First-principles data

When the band of the C-H stretch of CH3 bonded to Si (mixed with the antisymmetric C-H stretch of CH3 bonded to N; one mode per cell) at the reacting site after the step SiMe3(NMe2) → SiMe3* + NMe2* on clean β-Ga2O3(010) surface (cell area 1.4 nm²) is calculated with r2SCAN+rVV10 (remark: not checked against measurements; the product may have lower forms), the I_IR per cell (E ⊥ surface) is 0.5 km/mol. We ran r2SCAN meta-GGA on Ti migration by the vacancy mechanism in HfC [Fm-3m] (on Hf's site, paired with a vacancy of Hf) and found that its titanium Bader net charge in the minimum-energy state is 1.76 e, its magnetic moment of the titanium atom in the minimum-energy configuration is 0 μ_B, its relaxation volume in the lowest-energy state is -2.3 Å3 and its shortest Ti-C distance in the lowest-energy state is 2.09 Å. When an O atom (bonded to 3 Ga; 2.79 Å from the defect) at an O vacancy holding one H (charge +1; as H on metal; the missing O was bonded to 3 Ga; nearest metals Ga at 1.6 Å, Ga at 1.9 Å, Ga at 2.3 Å, Ga at 3.2 Å and Ga at 3.6 Å) in a-GaZnO (Ga:Zn = 5:1) is calculated with LAK on r2SCAN geometries (remark: such values missed their lab check; a learned potential made the glass; includes a lasting rearrangement of the glass), the NQCC C_Q for ¹⁷O is 5.44 MHz. We ran r2SCAN+rVV10//rev-vdW-DF2 on the reaction Al(N(CH3)2)Cl* → AlCl* + N(CH3)2* on Al-terminated D023-ZrAl3(110) (remark: the same calculation in rev-vdW-DF2 missed its lab check) and found that its forward activation barrier from the adsorbed reactant is 0.98 eV. When Ag_5 on hydroxylated m-HfO2(-111) (2.3 terminal and 2.3 bridging OH groups per nm²) (adsorbed without reacting with the surface) is calculated with DFT (PBEsol) (remark: the same calculation in r2SCAN+rVV10 missed its lab check), the energy of the heaped or upright form relative to the flat-lying form is 0.17 eV. When an added nitrogen atom in amorphous Ti35Al15N50 (avg. over cells, w/o tunneling) is calculated with PBEsol + harmonic transition-state theory on rescaled r2SCAN geometries and vibrations (remark: not checked against measurements; an unconverged hop may be higher; exchange with the host's own atoms wasn't searched, and may be easier; for H in metallic glasses such barriers are mostly above the measured ones; a learned potential made the glass; may be off by several orders of magnitude), the common logarithm of the diffusion coefficient D (m² s⁻¹) at 25 °C is -64.0, the common logarithm of the diffusion coefficient D (m² s⁻¹) at 100 °C is -52.5 and the common logarithm of the diffusion coefficient D (m² s⁻¹) at 400 °C is -32.0. When As at the O position in B-tantalum pentoxide (8f Wyckoff site, 2 Ta neighbours at a mean 1.92 Å, elemental reservoirs) is calculated with r2SCAN with HSE06 band edges (remark: an unsure finite-size correction; not checked against measurements), the defect formation energy with E_F halfway between the VBM and CBM is 3.34 eV and the defect charge state q (E_F at midgap) is 5 e. We ran r2SCAN on HSE06 geometries on Fe at the B position in cubic boron nitride (charge -1, spin 2, about D2d symmetry, nucleus: B with 4 N at 1.51 to 1.59 Å, 2.59 Å from the atom with the most spin, mean of 4 alike) and found that its C_Q(¹¹B) is -0.55 MHz and its local spin population from Voronoi analysis is 0.016 electrons.